Simulation summary

Formula  Symmetry  System  Method  Remark  Result
O_i in a supercell of amorphous HfO₂ between Ti₃AlC(001) electrode slabs  -  4.0 Å inside the electrode from interface 1, 7.2×10¹³ per cm²  LAK  one site in one model; not checked against measurements  defect formation energy at the electrode Fermi level, referenced to O₂ molecules -4.06 eV
decomposition of surface-bound CH₂CHCHCH₂O to surface-bound CH₂CHCHCH₂ and oxygen adatom on Rh(111)  -  -  rev-vdW-DF2  this method missed its lab check  reaction barrier measured from the adsorbed reactant 0.70 eV
Al in place of Hf at the head-to-tail 90° domain wall on (011) in polar orthorhombic (Pca21) Hf0.5Zr0.5O2  -  a twin that exchanges b and c, by the operation (a,c,b), cations ordered in planes that alternate along a, charge -1, defect at (0, 0, 0) of the non-polar parent's cell, one defect per 75 Å² of wall, wall moving with oxygen staying in its cation tetrahedron  LDA on r2SCAN+rVV10 geometries  not checked against measurements; the periodic cell distorts the wall's potential step; the wall slides freely from some places; uncorrected for its images' field, which can attract the wall  overall activation energy for the domain wall to cross the defect, easier direction 0.365 eV; maximum cumulative energy rise as the domain wall passes the defect, harder direction 0.428 eV
aqueous conversion of [Bi(C6H5N3)(H2O)8]³⁺ (tricapped trigonal prismatic, singlet, ligand bound by 1 ring N, protonated at ring N) to [Bi(C6H5N3)(H2O)6]³⁺ (capped trigonal prismatic, singlet, ligand bound by 1 ring N, protonated at ring N)  -  balanced by liquid water; ligand, in any protonation state: benzotriazole  PBE0-D3(BJ)/SMD//B3LYP-D4 with no outer waters  not checked against measurements  standard Gibbs free energy change at 25 °C -2.7 kJ/mol
diamond cubic Si  Fd-3m  Sn on Si's site next to Zn on Si's site, charge -1, spin 1/2, about C3v symmetry, nucleus: Si with 4 Si at 2.35 to 2.36 Å, 5.89 Å from the atom with the most spin, mean of 3 alike  DD-PBE0 on HSE06 geometries  the isotropic part lacks core polarization  isotropic HFCC of ²⁹Si -17.5 MHz; anisotropic ²⁹Si hyperfine constant b (A∥ = a + 2b) -3.97 MHz
gas-phase dissociative ionization e⁻ + Mo(NtBu)Me → Mo(NtBu)⁺ + CH3 + 2 e⁻  -  -  r2SCAN-D4//ωB97X-D3(BJ)  not checked against measurements  thermodynamic threshold energy at 0 K 8.64 eV
In₂O₃ (amorphous)  -  O atom (neighbours In at 2.06 Å (which has 6 O), In at 2.06 Å (6 O), In at 2.10 Å (6 O)), defect-free, quenched sample 3, 1 eV broadening, energy scale calibrated to ZnO's measured peak  r2SCAN with half a core hole  such values missed their lab check; a learned potential made the glass  O K-edge XANES onset energy at σ = 0.25 Mb 531.07 eV; intensity-weighted mean energy of the O K-edge absorption (528–548 eV) 538.61 eV; O K-edge XANES peak energy (peak 1 of 2) 533.7 eV; hν at the 2nd of 2 O K-edge absorption maxima 540.2 eV
GaN  -  gallium-site magnesium adjacent to gallium-site scandium, charge -1, Cs symmetry, local vibrational mode: the highest of 3, in a phonon gap  RPBE at r2SCAN's lattice  its lab check passed, but had no case like this  harmonic frequency ω 375 cm⁻¹